Calculations on a neutral Sn vacancy in WSn3S4Se4 (R3m) (48-atom cell, from the pure elements) with DFT-r2SCAN yield a defect formation energy of 2.19 eV.
Calculations on Ba_i^0 in monoclinic BaScAsO5 (C2/c, no. 15) (32-atom cell, from the pure elements) with DFT-HSE06 yield a defect formation energy of 1.17 eV.
Calculations on Se_Ag^0 in monoclinic CsAgAu2Se2 (C2/m, no. 12) (36-atom cell, from the pure elements) with DFT-HSE06 (remark: doubtful: it includes the strain energy of another functional's geometry) yield a defect formation energy of 1.79 eV.
Calculations on H_i^0 in tetragonal UBiTe (P4/nmm, no. 129) (24-atom cell, from the pure elements) with DFT (LDA) (remark: doubtful: it includes the strain energy of another functional's geometry) yield a defect formation energy of 0.04 eV.
Calculations on a neutral S vacancy (site 2 of 2) in Pb4S3Se (R-3m) (32-atom cell, from the pure elements) with DFT (LDA) (remark: doubtful: it includes the strain energy of another functional's geometry) yield a defect formation energy of 2.60 eV.
With N12, we obtain for Y_i^0 in trigonal Y3NiIn3Si2 (P31m, no. 157) (27-atom cell, from the pure elements) (remark: doubtful: it includes the strain energy of another functional's geometry) a defect formation energy of 3.67 eV.
Calculations on a neutral H interstitial in V6CrGe (Pm-3) (32-atom cell, from the pure elements) with AM05 (remark: doubtful: it includes the strain energy of another functional's geometry) yield a defect formation energy of -0.28 eV.
With DFT-PBEsol, we obtain for v_C^0 (next to 1 Nb, 3 Ta and 2 V) in tetragonal VTa2NbC4 (I-4m2, no. 119) (32-atom cell, from the pure elements) a defect formation energy of 0.13 eV.